Within PBEsol, Bi$_2$Ge$_2$O$_7$ (C2/m, No. 12) is found to have a calculated band gap of 1.92 eV. Mg$_3$SSe$_2$(010) surface (Cc, No. 9) (12.4 Å thin film) was studied in N12-SX, where its calculated band gap equals 4.01 eV. Within PBEsol, FeIr$_2$Rh (Pmm2, No. 25) (remark: not the ground state) is found to have a calculated band gap of 0.00 eV. Ag$_2$CdBr$_4$ (Fmm2, No. 42) was studied in HSE06, where its calculated band gap equals 3.10 eV.